DFT results

| Formula | Case | Theory | Transition-state interatomic distance of the H–N bond broken in the reaction [Å] | Lower-bound estimate of the transition structure's imaginary frequency [cm⁻¹] |
|---|---|---|---|---|
| pristine Cu(111) surface | reaction N2H4 → NHNH2* + H* (dissociative adsorption), 0.88 nm² cell | r2SCAN+rVV10 | 1.64 | 951 |